Task: estimate the scalar-relativistic r2SCAN result for an isolated pair of neutral Mo and Tc atoms (lowest electronic state found).
Answer: E(HOMO) at a distance of 1.3 Å -3.27 eV, E(HOMO) at a distance of 1.4 Å -3.12 eV, E(HOMO) at a distance of 1.5 Å -2.98 eV, E(HOMO) at a distance of 1.6 Å -3.03 eV, E(HOMO) at a distance of 1.8 Å -3.38 eV and E(HOMO) at a distance of 2 Å -3.36 eV

Task: estimate the HSE06 on r2SCAN+rVV10 geometries result for monolayer BN on a polar monolayer of CuInP2Se6 (√7×√7 on 1×1 cells, rotated by 19°, the polar layer strained to fit, the polar layer's dipole towards BN, which lies on its side with the Cu) (remark: not checked against measurements).
Answer: valence band maximum relative to the vacuum above (at K in the supercell's folded zone) -6.047 eV, VBM weight on layer 1 from the bottom 100 %, VBM weight on layer 2 from the bottom 0.00 %, CBM energy vs. upper vacuum level (supercell Γ point) -4.280 eV, layer-projected weight of the conduction band minimum (CBM) on layer 1 from the bottom 100 % and layer-projected weight of the conduction band minimum (CBM) on layer 2 from the bottom 0.00 %

Q: What does DFT (LDA) give for 3L WS2 (AbA CaC AbA) (stacking listed bottom to top, anions in uppercase, symmetric dual-gate doping, electronic temperature 300 K, fixed atomic positions) (remark: not checked against measurements)?
A: The layer-resolved hole fraction (layer 1 from the bottom, n_h = 3×10¹³ cm⁻²) is 0.25, the layer-resolved hole fraction (layer 2 from the bottom, n_h = 3×10¹³ cm⁻²) is 0.51, the layer-resolved hole fraction (layer 3 from the bottom, n_h = 3×10¹³ cm⁻²) is 0.25, the layer-resolved hole fraction (layer 1 from the bottom, n_h = 1×10¹³ cm⁻²) is 0.23, the layer-resolved hole fraction (layer 2 from the bottom, n_h = 1×10¹³ cm⁻²) is 0.54 and the layer-resolved hole fraction (layer 3 from the bottom, n_h = 1×10¹³ cm⁻²) is 0.23.

Task: estimate the DFT (r2SCAN) result for a substitutional nitrogen impurity (N_O) in amorphous In-Ga-Zn-O of composition In:Ga:Zn = 1:4:1 (at the oxygen position bound to gallium at 1.82, 2.03 and 2.18 Å and to indium at 2.34 Å before defect formation) (remark: a learned potential made the glass; not checked against measurements, and a related check on crystals missed; one site in one model).
Answer: (1+/1-) CTL above the VBM 0.76 eV

Q: What does r2SCAN+rVV10 give for an O atom (bonded to H and O, and to Ti of the surface) of intact adsorbed H2O2 on clean C54-TiSi2(001) (adsorbate coverage of 0.64 per nm²) (remark: the thin slab distorts; the surface is metastable, as it has a lower form; at best metastable, as a reacted form is lower)?
A: The d_O-H is 0.97 Å, the r(O-O) is 1.49 Å, the adsorbate–surface O–Ti bond length is 2.14 Å and the height z (z = 0 at the top heavy atom of the adsorbate-free surface) is 2.1 Å.

Task: estimate the optB88-vdW//rev-vdW-DF2 result for CH2NH* → CHNH* + H* on Si/Ti-terminated Ti5Si3(0001) (remark: the same calculation in rev-vdW-DF2 missed its lab check; the program warned about an electronic state).
Answer: barrier height from the adsorbed reactant to the transition state 0.46 eV and E_TS relative to the gas-phase reactant -2.27 eV

Task: estimate the r2SCAN+rVV10 result for a free-standing β-Ga2O3 (100) slab (C2/m phase) with 6 cation layers (orientation referred to a 12.2 Å × 3.0 Å × 5.8 Å cell, 2×1 periodic cell, after adsorption of 2 NH3 per 35 Å² on each face) (remark: not checked against measurements).
Answer: interlayer spacing between cation layers 1 and 2 (numbered from the surface, averaged over both faces) 2.973 Å, interlayer spacing between cation layers 2 and 3 (numbered from the surface, averaged over both faces) 2.952 Å and interlayer spacing between cation layers 3 and 4 (numbered from the surface, averaged over both faces) 2.969 Å

Q: What does transition-state theory on RPBE//r2SCAN+rVV10 give for the etch step (*Si)2SiF2 + HF(g) + NH3(g) → (*Si)SiF3 + *SiH + NH3(g) (HF breaking the Si-Si back bond, with NH3 as the proton's relay; once the site has reacted with 1 HF) on Si(100)-(2×1):H with one H on each dimer atom (1.18 nm² surface cell) (remark: r2SCAN+rVV10 missed its lab check on barriers)?
A: The log10 of the rate constant (s⁻¹) from the adsorbed state at 25 °C is -0.6.

Q: What does transition-state theory on HSE06-D3(BJ)//r2SCAN+rVV10 give for the reaction O-H* + AlCl3 → O-AlCl2* + HCl (first ligand exchange) on wurtzite ZnO(0001) with a bridging hydroxyl coverage of 5.6 OH/nm² (1.08 nm² surface cell) (remark: r2SCAN+rVV10 missed its lab check on barriers; the polar slab has an unscreened field)?
A: The log10(k/s⁻¹) from an intermediate at 100 °C is -17.2, the log10(k/s⁻¹) from an intermediate at 200 °C is -10.6, the log10(k/s⁻¹) from an intermediate at 300 °C is -6.3 and the log10(k/s⁻¹) from an intermediate at 400 °C is -3.3.

Q: What does r2SCAN-D4//ωB97X-D3(BJ) give for the gas-phase dissociative ionization e⁻ + Al(CF3)3 → Al(CF3)2 + CF3⁺ + 2 e⁻ (remark: not checked against measurements)?
A: The thermochemical threshold at 0 K is 12.02 eV.

Task: estimate the ωB97M-V//ωB97X-D3(BJ) result for the gas-phase ion-pair formation e⁻ + B(SiMe3)Cl2 → B(SiMe3)Cl⁺ + Cl⁻ + e⁻ (remark: not checked against measurements).
Answer: thermochemical threshold at 0 K 7.75 eV

Q: What does HSE06 ΔSCF on r2SCAN+rVV10 geometries give for a C atom (bonded to 3 H and C; the higher in binding energy of 2 such) of gaseous 2,4-dimethyl-1,3-pentadiene (Hdmpd) (gas phase, single molecule)?
A: The carbon 1s ionisation energy referred to the vacuum level and calibrated against one measured line is 290.50 eV and the C 1s CLS relative to C coordinated to 4 H in an isolated CH4 molecule is -0.34 eV.

Q: What does DFT (PBEsol) give for wurtzite ZnO with germanium substituted on 4.17% of cation sites and a compensating cation-vacancy concentration of 4.17% of cation sites (zero external stress, random alloy modelled by one Zn44Ge2O48 SQS) (remark: not checked against measurements; the gap is narrow, which makes responses unsure)?
A: The piezoelectrically stiffened longitudinal sound velocity along the c axis is 6.02 km/s.

Task: estimate the RPBE result for TaN in P-6m2 (WC-type, [0001] tension under a constant hydrostatic pressure of 8 GPa, other stress components relaxed, stress and strain relative to the hydrostatic state) (remark: not checked against measurements; in r2SCAN an instability sets in before the peak).
Answer: ideal tensile strength σ_ideal at the first Cauchy stress maximum 115.6 GPa and engineering strain corresponding to the ideal tensile strength 32.5 %

Q: What does transition-state theory on rev-vdW-DF2//r2SCAN+rVV10 give for the reaction [CH3S]* + MoCl5 → Cl* + [CH3S]MoCl4 at a full inhibitor layer of methanethiol (bound by MeSH → CH3S* + ½ H2; 7.8 per nm²) on pristine Mo(110) (in-plane cell area 1.54 nm², pressure of the gas 10 Pa) (remark: not checked against measurements; each molecule is taken to wait as the bound ion; from a constrained structure, not a true saddle; the adsorbed precursor is ionized, so this holds only at about one per cell; the separated products may be too high; with estimated vibrations)?
A: The log10(net TOF / s⁻¹) at 250 °C, without competing reactions is -7.0, the log10(net TOF / s⁻¹) at 400 °C, without competing reactions is -2.8 and the log10(net TOF / s⁻¹) at 550 °C, without competing reactions is -1.2.

Q: What does r2SCAN molecular dynamics give for the arsenic recoil atom in GaAs in F-43m (144-atom simulation box at 0 K, 4 bonded Ga neighbours, knock-on along [0.32 -0.48 1] at 26° to the direction towards one of them, Ga atom 2.2 Å forward along the recoil axis and 1.1 Å off it)?
A: The maximum PKA displacement at a recoil energy of 6.91 eV is 1.09 Å, the maximum PKA displacement at a recoil energy of 8.29 eV is 1.25 Å, the maximum PKA displacement at a recoil energy of 9.95 eV is 1.47 Å, the maximum PKA displacement at a recoil energy of 11.9 eV is 1.80 Å, the maximum PKA displacement at a recoil energy of 14.3 eV is 2.35 Å and the maximum PKA displacement at a recoil energy of 15.7 eV is 2.60 Å.

Task: estimate the r2SCAN on r2SCAN+rVV10 geometries result for a surface O atom (bonded to Ir, and to W of the adsorbate; 0.8 Å above the adsorbate-free surface's top heavy atom) beside intact adsorbed WF6 on O-covered Ir(111) (0.25 ML, fcc sites, 2×2) (adsorbate coverage of 0.98 per nm²) (remark: partly dissociated, with a bond stretched by over 18%; a bond of the surface opens).
Answer: O Bader charge (ground state) -0.93 e and Bader charge on O in the core-hole state, including the charge of the hole -0.63 e

Task: estimate the LAK on r2SCAN geometries result for a Zn atom (bonded to 4 O; 2.93 Å from the defect) at interstitial H (charge -1; as H on metal; nearest metals In at 1.8 Å, Zn at 2.2 Å, Zn at 2.9 Å, Zn at 2.9 Å and Ga at 3.1 Å) in amorphous In-Ga-Zn-O (In:Ga:Zn = 1:3:2) (remark: such values missed their lab check; a learned potential made the glass; usually not the lowest form at this charge; includes a lasting rearrangement of the glass).
Answer: C_Q (e²qQ/h) of ⁶⁷Zn 19.1 MHz

Q: What does DFT (r2SCAN) give for an oxygen self-interstitial paired with an oxygen self-interstitial in alpha-Al2O3 in R-3c (charge 0, C2 symmetry, local vibrational mode: the 2nd highest of 4 found about its light atoms, shared by the defect's O and O) (remark: the structure may be metastable in r2SCAN)?
A: The kinetic energy distribution (KED) fraction for one of the two O atoms in the defect is 0.32, the E_kin(atom)/E_kin(mode) for O at 1.37 Å from the defect O (larger ratio of 2 such atoms) is 0.30, the proportion of the vibrational mode's kinetic energy carried by the other atom of the defect's O pair is 0.19, the kinetic energy distribution (KED) fraction of the mode for O at 1.37 Å from the defect O (lower-share atom of 2) is 0.18 and the vibration angle from the c-axis for one of the two defect O atoms is 21 deg.

Q: What does rev-vdW-DF2 give for Rh(acac)(CO)2 adsorbed on Rh(111) precovered with 7.6 O per nm² (1.57 nm² cell, acac: acetylacetonate) (remark: this method missed its lab check on clean surfaces; the layer rearranges into a higher form than its reference, and a lower one may exist; the search may have missed a lower arrangement of the layer)?
A: The E_ads (negative if bound) is -1.50 eV and the adsorption energy penalty vs. the clean surface (positive = weaker binding) is 1.78 eV.

Task: estimate the optB88-vdW on rev-vdW-DF2 geometries result for an ordered monolayer of the thiol C11H24OS (R-SH → RS* + ½ H2, R = 11-hydroxyundecyl) on clean copper (100) surface (remark: this kind of calculation missed its lab check; without the metal adatoms that real thiolates bind).
Answer: grafting density σ with minimum energy per molecule (σ = 3.94, 4.51 or 5.26) 3.94 molecules/nm²

Q: What does one-shot HSE06 on r2SCAN+rVV10 orbitals and geometries give for a freestanding Hf0.5Zr0.5O2 membrane with (111) faces and 6 cation layers, derived from the polar oIII polymorph (Pca2_1) (P ∥ c, alternating Hf/Zr planes, unpassivated) (remark: this method missed its lab check; the k-mesh can miss a band edge)?
A: The ionization energy from the bulk VBM at the positive polar surface is 6.90 eV and the ionisation potential from the bulk valence band maximum at the negatively polarised face is 9.20 eV.

Task: estimate the transition-state theory on optB88-vdW//r2SCAN+rVV10 result for (cyclopentadienyl)tris(dimethylamido)hafnium adsorbed on dried a-SiO2 with strained, exposed Si sites and 1.4 free OH/nm² (1.45 nm² supercell) (remark: not checked against measurements; one patch of a glass that a learned potential made; the adsorbed molecule has a nearly broken bond; the slab has a lower form).
Answer: Arrhenius activation energy E_a,des for desorption of the intact molecule, T = 250 °C 3.34 eV, log10(k_des/s⁻¹) for molecular desorption at 150 °C -16.6, log10(k_des/s⁻¹) for molecular desorption at 250 °C -8.9, log10(k_des/s⁻¹) for molecular desorption at 350 °C -3.8 and log10(k_des/s⁻¹) for molecular desorption at 450 °C -0.1

Q: What does r2SCAN+rVV10//rev-vdW-DF2 give for the reaction Co(EtCp)2* → Co(cyclo[C(CHCH3)CHCHCHCH])(EtCp)* + H* on Al/Co-terminated CoAl(110) (remark: the same calculation in rev-vdW-DF2 missed its lab check; the slab's lower magnetic state isn't used)?
A: The barrier height from the adsorbed reactant to the transition state is 0.66 eV and the E_TS relative to the gas-phase reactant is -1.14 eV.